First-principles data

When ZrSc2O (space group P6_3/mmc, #194) is calculated with LDA, the DOS within ~0.2 eV of EF is 0.771 states/eV per atom.

When Ti3Ru (space group P4/mmm) is calculated with BEEF-vdW, the DOS within ~0.2 eV of EF is 1.327 states/eV per atom, the mean Fermi speed is 2.765 10⁵ m/s, the intraband plasma frequency ωp (isotropic average) is 4.535 eV, the ħω_p,ab is 4.847 eV, the c-axis Drude plasma frequency is 3.835 eV and the orientationally averaged ρλ figure of merit is 8.098 10⁻¹⁶ Ω m².

When Ca2Rh3Ni (space group R-3m) (+1% uniaxial strain along [1-100]) is calculated with r2SCAN+rVV10, the DOS within ~0.2 eV of EF is 0.807 states/eV per atom, the ΔE vs. the undeformed cell is 0.757 meV atom⁻¹ and the tension-positive uniaxial stress is 1.508 GPa.

We ran HSE12 on AlGa4N4As (space group I-4m2, #119) and found that its DOS within ~0.2 eV of EF is 0.035 states/eV per atom.

When Ta2Hf (space group P-6m2, #187) is calculated with vdW-DF3-opt1, the DOS within ~0.2 eV of EF is 1.136 states/eV per atom and the mean Fermi speed is 3.606 10⁵ m/s.

We ran SG4 on InPdAu (space group C2/m, #12) and found that its DOS within ~0.2 eV of EF is 0.387 states/eV per atom.

We ran r²SCAN on NiAs-type SnPt (space group P6_3/mmc, #194) (+1.6% biaxial strain parallel to (11-20)) and found that its DOS within ~0.2 eV of EF is 0.362 states/eV per atom, its mean Fermi speed is 9.866 10⁵ m/s, its ΔE vs. the undeformed cell is 6.204 meV atom⁻¹ and its direction-averaged in-plane stress σip (positive for tension) is 2.956 GPa.

We ran HSE on GaNiRuSi (space group Pmmm, #47) (in the RuNiGaAl lattice) and found that its DOS within ~0.2 eV of EF is 0.276 states/eV per atom, its spin polarization near EF is 34.89 % and its maximum local spin moment is 0.360 μB.